Simulation summary

threefold-coordinated Si atom (O_3≡Si•) near the interface of SiO2 on polar 4H-SiC faces, 4.6 Å into the amorphous SiO2 from interface 1, the Si face, (0001), of 4H-SiC against SiO2, total charge 0, reaction: Si• + H2 → Si-H + H / HISS (remark: one path at one site in one model; the same calculation in HSE06 missed its lab check) / forward barrier: 0.48 eV / reverse barrier: 0.26 eV / reaction energy (final less initial state): 0.22 eV
threefold-coordinated Si with a dangling bond and three Si neighbours near the interface of SiO2 with Si0.75Ge0.25(001) pseudomorphically strained to Si, 0.8 Å into the Si0.75Ge0.25 from interface 2, total charge -1, reaction: Si-H → H in one of that atom's back bonds / r²SCAN (remark: one path at one site in one model; a carrier stays in the bands, so the reacting atoms have another charge; the same calculation in HSE06 missed its lab check) / forward barrier: 1.70 eV / reverse barrier: 0.27 eV / reaction energy (final less initial state): 1.43 eV
regular Si-O bond near the interface of nitrided SiO2 on Si(001), 0.9 Å into the amorphous SiO2 from interface 1, total charge 0, reaction: among the atoms of Si-O + H2, a step that breaks H-H and forms Si-H and O-H / HISS (remark: one path at one site in one model; a more direct path may be much lower; not checked against measurements) / forward barrier: 2.97 eV / reverse barrier: 0.59 eV
vacant O site near the boundary between non-crystalline SiO2 and non-crystalline InGaZnO4, 5.9 Å into the amorphous SiO2 from interface 2, total charge 0, reaction: Si-Si + a free H atom → Si• + H-Si, or a bridge of H / r²SCAN (remark: one path at one site in one model; the start is hardly a minimum; not checked against measurements) / forward barrier: 0.01 eV
N vacancy near the interface of Si3N4 on the polar faces of GaN, 1.5 Å into the amorphous Si3N4 from interface 1, the Ga face, (0001), of GaN against Si3N4, total charge +1, reaction: the N vacancy + H2 → 2 H on its cations / r²SCAN (remark: one path at one site in one model; the bonds that change differ from those named; not checked against measurements) / forward barrier: 0.48 eV / reverse barrier: 0.98 eV / reaction energy (final less initial state): -0.50 eV
near-interface As dangling bond back-bonded to one Al, one Ga and one In in Al2O3/As-terminated In0.5Ga0.5As(001), 1.1 Å into the In0.5Ga0.5As from interface 1, the upper As-terminated (001) face of In0.5Ga0.5As against Al2O3, total charge 0, reaction: As-H → bare As + H on a nearby anion / HISS (remark: one path at one site in one model; not checked against measurements) / forward barrier: 0.96 eV / reverse barrier: 0.10 eV / reaction energy (final less initial state): 0.86 eV
an O vacancy near the interface of amorphous Al2O3 on amorphous InGa3Zn2O8, 0.7 Å into the amorphous Al2O3 from interface 1, total charge +2, reaction: H in the O vacancy + H on a nearby anion → the vacancy + H2 / r²SCAN (remark: one path at one site in one model; not checked against measurements) / forward barrier: 0.77 eV / reverse barrier: 0.49 eV / reaction energy (final less initial state): 0.28 eV
normal Al-O bond near the interface of a-Al2O3 on a-In3GaZn2O8, 2.8 Å into the amorphous Al2O3 from interface 2, total charge 0, reaction: Al-O + H2 → Al-H + H-O / r2SCAN+rVV10 (remark: one path at one site in one model; not checked against measurements) / forward barrier: 0.62 eV